When perovskite CaTiO3:N,F (1 N_O + 1 F_O per 8 f.u.) (lowest-energy configuration found, zero stress, space group P1, pseudocubic axes with a ≤ b ≤ c) is calculated with PBEsol on r2SCAN+rVV10 geometries (remark: not checked against measurements), the average Born effective charge of F along the a axis is -1.34 e, the ⟨Z*bb⟩ of F is -1.36 e and the average c-axis Born charge of fluorine is -2.64 e.
When perovskite SrTiO3 with 1 Al for Ti and 1 F for O in 8 formula units (lowest arrangement found, stress-free, space group P1, pseudocubic axes a ≤ b ≤ c) is calculated with PBEsol on r2SCAN+rVV10 geometries (remark: not checked against measurements; its symmetry isn't settled), the average Born effective charge of F along the a axis is -1.42 e, the ⟨Z*bb⟩ of F is -1.42 e and the average c-axis Born charge of fluorine is -2.12 e.
We ran PBEsol on r2SCAN+rVV10 geometries on the 4-formula-unit SrTiO3 perovskite supercell with 1 Ga substituted for Ti and 1 F for O (min-energy config. found, stress = 0, SG Pm, axes apc ≤ bpc ≤ cpc) (remark: not checked against measurements) and found that its average Born effective charge of F along the a axis is -1.23 e, its ⟨Z*bb⟩ of F is -1.47 e and its average c-axis Born charge of fluorine is -2.24 e.